Computed values

Crystal & Case & Functional & Remark & θ$_{vdW}$ & Maximum gap diameter, d$_{max}$ [Å] & Mean z$_{top}$ of the molecules above the surface [Å] \\
\hline
bare Ru(0001) surface & inhibitor layer of (diethylamino)trimethylsilane (bound by SiMe3(NEt2) → SiC7H18N* + ½ H2), 1.57 nm² supercell, coverage of 0.6 molecules/nm² & r2SCAN+rVV10 & a molecule has in effect broken & 0.34 & 7.0 & 4.8 \\
bare W(110) & inhibitor layer of dichlorodimethylsilane (bound by SiMe2Cl2 → SiC2H6* + 2 Cl*), 1.48 nm² cell, 0.7 molecules per nm² & r2SCAN+rVV10 & its electronic state is in doubt & 0.30 & 6.2 & 4.1 \\
fluorine-functionalized amorphous Al$_{2}$O$_{3}$ at a coverage of 7.2 F/nm² & full inhibitor layer of (dimethylamino)trimethylsilane (bound by SiMe3(NMe2) → SiMe3(NMe2)*), 1.11 nm² supercell, coverage of 0.9 molecules/nm² & r2SCAN+rVV10 & one more molecule would fit; one patch of a glass that a learned potential made; the slab has a lower form & 0.39 & 6.6 & 4.0 \\
amorphous Si$_{3}$N$_{4}$ surface with 4.3 NH$_{2}$ nm⁻² and 4.3 NH nm⁻² & inhibitor layer of phenol (bound by phenol → C6H5O* + H*, opening a bond of the surface), 1.16 nm² supercell, coverage of 0.9 molecules/nm² & r2SCAN+rVV10 & one patch of a glass that a learned potential made; sensitive to the site; the slab has a lower form & 0.23 & 8.1 & 5.4 \\
bare Cu(111) & inhibitor layer of FC6H4NH2 (bound by FC6H4NH2 → C6H5NF* + ½ H2), 1.48 nm² cell, 0.7 molecules per nm² & r2SCAN+rVV10 & - & 0.26 & 8.1 & 3.8 \\
amorphous HfO$_{2}$ film surface with an areal OH density of 6.7/nm² & full inhibitor layer of imidazole (bound by imidazole + OH* → C3H3N2* + H2O), 1.19 nm² supercell, coverage of 3.3 molecules/nm² & r2SCAN+rVV10 & one patch of a glass that a learned potential made; some protons have moved; the full layer is unfavourable at 200 °C and 100 Pa & 0.64 & 4.7 & 2.6 \\
bare Mo(110) surface & inhibitor layer of FC6H4NH2 (bound by FC6H4NH2 → C6H5NF* + ½ H2), 1.54 nm² supercell, coverage of 0.7 molecules/nm² & r2SCAN+rVV10 & - & 0.26 & 8.4 & 3.0 \\
amorphous SiO$_{2}$ film surface with an areal OH density of 4.1/nm² & inhibitor layer of phenylphosphonic acid (bound by PhPO3H2 + OH* → PC6H6O3* + H2O), 1.45 nm² supercell, coverage of 0.7 molecules/nm² & r2SCAN+rVV10 & one patch of a glass that a learned potential made; the slab has a lower form & 0.25 & 9.1 & 4.9 \\